First-principles data

formula	symmetry	method	remark	energy of mixing from ZrSiSe and HfSiSe in the P4/nmm structure [meV/atom]
ordered Hf0.5Zr0.5SiSe	Imma, No. 74	LAK	doubtful: it includes the strain energy of another functional's geometry	3.385